Simulation summary

crystal & space group & method & plasma energy ħω_p [eV] & rms band velocity at the Fermi level [×10⁵ m/s] & ρ·λ [×10⁻¹⁶ Ω m²] & minimum plasma frequency [eV] & maximum plasma energy ħω_p [eV] & ρλ along the most favorable axis [×10⁻¹⁶ Ω m²] \\
\hline
Zr₃IrPdAuZn₃ & P-6, hexagonal & r²SCAN & 3.20 & 3.81 & 19.7 & 2.35 & 4.43 & 10.9 \\
Zr6FeAu2 & P-62m & r²SCAN & 3.22 & 2.81 & 14.2 & 2.44 & 4.39 & 8.03 \\
ScRu6Ga5 & Cmmm & r²SCAN & 4.78 & 3.94 & 9.61 & 4.41 & 4.97 & 8.79 \\
Sc₂Ru₃Ga₂ & C2/m, monoclinic & r²SCAN & 2.43 & 3.61 & 32.7 & 2.22 & 2.66 & 29.2 \\